First-principles data

InScSe2 [R-3m, no. 166], electrons by r²SCAN + spin-orbit coupling (remark: The undoped crystal's own electrons and holes change the coefficient by 10 μV/K or more up to 10¹⁸ per cm³ at 300 K, up to 10²⁰ at 600 K and up to 10²⁰ at 900 K, and the second set's often at heavier doping and lower temperature too. Those values, of which some even have their sign reversed, hang on the gap, and on giving electrons and holes the same relaxation time. r2SCAN usually makes a gap too narrow. HSE06 gives these bands a gap of 0.44 eV) -> S (600 K, doping 1e+18 cm⁻³) 104 μV K⁻¹, S (600 K, doping 1e+19 cm⁻³) -97 μV K⁻¹, S (600 K, doping 1e+20 cm⁻³) -325 μV K⁻¹, S (600 K, doping 1e+21 cm⁻³) -163 μV K⁻¹